Simulation summary

| compound | system | theory | remark | free energy rise between the two structures that determine the ωB97M-V barrier (25 °C) [kJ mol⁻¹] |
|---|---|---|---|---|
| Si-O bond-breaking step for hydridosilsesquioxane (cluster model SiH₂(OH)-OSiH₃) reacting with F⁻ in water | 3 additional explicit water molecules, 1 M etchant, associative mechanism | B3LYP-D4/C-PCM | this method missed its lab check; rough, as its top isn't a saddle | 68.6 |
| aqueous cleavage of the Si-O bond of SiH(OH)2-OSiH3 (a cluster model of hydrogen silsesquioxane) by water (helped by H3PO4) | 3 additional explicit water molecules, 1 M etchant, associative mechanism | B3LYP-D4/C-PCM | this method missed its lab check | 83.8 |
| Si–O bond cleavage in SiF₃-OSi(OH)₃ (a cluster model of SiO₂) by HF₂⁻ in aqueous solution | 3 additional explicit water molecules, 1 M etchant, associative mechanism | B3LYP-D4/C-PCM | this method missed its lab check | 33.8 |
| the aqueous cleavage of the In-N bond of In(OH)2(H2O)-NHIn(OH)2(H2O) (a cluster model of InN) by water | 3 further explicit waters, in pure water, hydrolysis | B3LYP-D4/C-PCM | this method missed its lab check; the metal has fewer neighbors than in many solids, so may react far more easily than its film; the metal may hold too few waters; ωB97M-V's barriers on metals are below measured ones; forms with a further bridge, which can be much lower, were left out | 58.0 |